DFT results

| formula | space group | system | functional | theoretical band gap Eg [eV] |
|---|---|---|---|---|
| Br1 Cl1 Cu1 Li4 N1 | Imm2 | biaxial ε∥ = +1%, (010) plane | DSH | 3.86 |
| Al2 O4 Zn1 | Imma | - | r²SCAN+D4 | 4.05 |